amorphous GaZnO_x (Ga/Zn = 1/5), Zn atom (bonded to 3 O; to 4 O without the defect; 3.44 Å from the defect) at interstitial H (charge -1; as H on metal; nearest metals Zn at 1.7 Å, Zn at 1.7 Å, Ga at 2.9 Å, Zn at 3.2 Å and Zn at 3.2 Å)
functional: LAK on r²SCAN geometries
remark: such values missed their lab check; a learned potential made the glass; usually not the lowest form at this charge
C_Q (e²qQ/h) of ⁶⁷Zn: 48.2 MHz

rearranged form of amorphous SiO2 with free OH, after adsorbing 2.8 HF per nm², removal of one surface atom as H2O(g), 1.45 nm² cell
functional: rev-vdW-DF2//r²SCAN+rVV10
remark: not checked against measurements; a rebuilt layer, which a real surface needn't reach; an upper bound; one patch of a glass that a learned potential made
removal energy at the easiest site found, with any ligands taken from the surface: 0.85 eV

a Si dangling bond (backed by three Si) with added OH near the interface of HfSiO4 on Si(001), 0.6 Å into the Si from interface 2, the lower (001) face of Si against HfSiO4
functional: r²SCAN
remark: one site in one model; the site was built around H, so may be tight; a lower structure may be missing; its depth differs with its charge; not checked against measurements
E_pass with O2 and H2 molecules, EF at midgap of Si, negative means exothermic: -4.35 eV
passivation reaction energy ΔEr (products minus reactants, H2O source, 1/2 H2 by-product, EF at mid-gap of Si): -1.87 eV

breaking of the Mo-O bond in a cluster model of MoO3, MoO2(OH)-OMoO2OH, on reaction with HBr in the aqueous phase, via initial addition of the incoming ligand to the metal, 1 M etchant as a preformed complex, 3 added explicit waters
functional: ωB97M-V/SMD//B3LYP-D4
remark: this method missed its lab check; the vibrations don't confirm a saddle; the metal has fewer neighbors than in many solids, so may react far more easily than its film; the metal may hold too few waters; ωB97M-V's barriers on metals are below measured ones; forms with a further bridge, which can be much lower, were left out
Gibbs free energy barrier at 25 °C (largest rise from the reactants or any preceding minimum): 44.6 kJ mol⁻¹
log10 of the reaction rate per bond in 1/s from the Eyring equation at 25 °C with the preassociated etchant complex at 1 M: 5.0

adsorbed Ta monomer on compressively strained Ni(111) (1.5%, biaxial)
functional: RPBE
remark: the same calculation in r2SCAN+rVV10 missed its lab check on metal adatoms
energy change on adsorbing an isolated atom on the surface (negative if bound): -5.871 eV

m-ZrO2, substitutional Nb impurity at the Zr site next to an O monovacancy (Nb_Zr–V_O), charge 0, spin 1/2, on the O site with 4 Zr at a mean 2.21 Å, about C1 symmetry, nucleus: Nb with 6 O at 2.04 to 2.26 Å, part of the defect and with the most spin
functional: r²SCAN on HSE06 geometries
remark: transition-metal guests' couplings missed their lab check; much of the isotropic part may be the PAW potential's error; the PAW potential put a test molecule's isotropic part far off; the orbital term is left out, and may be large; in a test radical the isotropic part was over 25% off the all-electron value
isotropic HFCC of niobium-93: -158 MHz

amorphous La2Si2O7, one H2 molecule, at one cell's bottleneck, in a ring of 3 La, 1 Si and 4 O atoms, centred 1.73 Å from the nearest atom of the undisturbed glass, closest contact H to O 1.99 Å
functional: transition-state theory on r²SCAN+rVV10
remark: not checked against measurements; a learned potential made the glass; bonds of the glass change; a lower path may be missing; uncertain by an order of magnitude or more; a real film may be far more permeable
base-10 logarithm of the gas permeability of that cell in mol/(m·s·Pa) at 25 °C in the dilute limit: -33.5
base-10 logarithm of the gas permeability of that cell in mol/(m·s·Pa) at 200 °C in the dilute limit: -26.2
base-10 logarithm of the gas permeability of that cell in mol/(m·s·Pa) at 400 °C in the dilute limit: -22.5
base-10 logarithm of the gas permeability of that cell in mol/(m·s·Pa) at 900 °C in the dilute limit: -18.6

product complex of the gas-phase reaction Hf(CH3O)(MeCp)2(CH3) + SiH(NH2)3 → HfH(MeCp)2(CH3) + Si(NH2)3(OCH3), singlet; second reactant: a molecular model of a hydride on nitride; surface modeled: silicon nitride
functional: PBE0-D3(BJ)//ωB97X-D3(BJ)
remark: not checked against measurements
enthalpy at 298 K with respect to the infinitely separated reactants: -3.4 kJ mol⁻¹

a single Zr adatom on bare AlN(10-10)
functional: r²SCAN+rVV10
remark: this method missed its lab check on metal adatoms
energy change on adsorbing an isolated atom on the surface (negative if bound): -4.520 eV

fluorinated wurtzite ZnO(10-10) with 11.9 F/nm², ligand transfer F* + SiI4 → I* + SiFI3, which hands I to a top Zn atom (originally bonded to 4 F and 1 O), lateral cell area of 1.34 nm²
functional: transition-state theory on r²SCAN+rVV10
remark: this method missed its lab check on barriers; the surface is metastable, as it has a lower form
base-10 logarithm of the forward rate per unoccupied site in s⁻¹, from the gas at 1 Torr, 150 °C: 4.1
base-10 logarithm of the forward rate per unoccupied site in s⁻¹, from the gas at 1 Torr, 250 °C: 3.3
base-10 logarithm of the forward rate per unoccupied site in s⁻¹, from the gas at 1 Torr, 350 °C: 2.7
base-10 logarithm of the forward rate constant in s⁻¹ at 150 °C, with the adsorbed state as the initial state: 9.1
base-10 logarithm of the forward rate constant in s⁻¹ at 250 °C, with the adsorbed state as the initial state: 9.7
base-10 logarithm of the forward rate constant in s⁻¹ at 350 °C, with the adsorbed state as the initial state: 10.1

HfO2 [Pca2_1], substitutional Y impurity at the Hf site next to an O monovacancy (Y_Hf–V_O), ground-state structure at each charge state q
functional: r²SCAN
remark: not checked against measurements
P_min (q = -1, EF at VBM), lowest principal value of the elastic dipole tensor Pij (P > 0 for expansion): 4.2 eV
middle eigenvalue of the elastic dipole tensor, charge state -1, EF at the valence band maximum (positive for lattice expansion): 6.7 eV
largest principal value of the elastic dipole tensor in charge state -1 with the Fermi level at the VBM (positive for lattice expansion): 10.3 eV

the gas-phase ligand exchange BBr3 + AlI3 → BBr2I + AlBrI2
functional: transition-state theory with Eckart tunneling on r²SCAN-D4//ωB97X-D3(BJ)
remark: not checked against measurements; overstated, as the saddle lies below the reactants
log10 k_HPL at 100 °C (k in cm³/molecule/s): -14.1
log10 k_HPL at 200 °C (k in cm³/molecule/s): -14.5
log10 k_HPL at 300 °C (k in cm³/molecule/s): -14.7
log10 k_HPL at 400 °C (k in cm³/molecule/s): -14.8

clean Mo(110), Si atom (bonded to 3 H and N, and to 2 Mo of the surface) of intact adsorbed SiH3(NMe2), surface concentration Γ = 0.89 nm⁻²
functional: r²SCAN ΔSCF on r²SCAN+rVV10 geometries
remark: its lab check passed, but had no case like this; at best metastable, as a reacted form is lower
Si 2p3/2 BE (vs. EF, one-point calibration to experiment): 100.33 eV

MgZn3Se4 [P-43m], Ti interstitial (Ti_i), ordered alloy
functional: r²SCAN with HSE06 band edges
remark: a lower state may be missing; a further charge may be stable
q_min (lowest stable charge state): 0.00 e

polar orthorhombic (Pca21) Hf0.5Zr0.5O2 with Zn on 3.12% of the cation sites and compensating vacancies on 1.56% of the O sites, coherent with the (001) plane of the polar phase at -2% biaxial strain, in its own most stable orientation, one SQS supercell (Zr16Hf15ZnO63)
functional: r²SCAN+rVV10
Q_Bader(Zn), mean: 1.36 e
Q_Bader(Hf), mean: 2.73 e
Q_Bader(Zr), mean: 2.69 e
Q_Bader(O), mean: -1.35 e

bare TiN (100) substrate, C atom (in C2H6Al; bonded to 3 H and Al; one of 2 alike) of the adsorbed product of the step AlMe3 → AlMe2* + Me*, surface concentration Γ = 0.86 nm⁻²
functional: PBEsol ΔSCF on r²SCAN+rVV10 geometries
remark: not checked against measurements; the program warned about the relaxation's electronic state; the product may have lower forms
vacuum-referenced C 1s BE shift (adsorbate-free substrate's work function added) from the vapor-phase AlMe3 value for C with bonds to 3 H and Al: -2.41 eV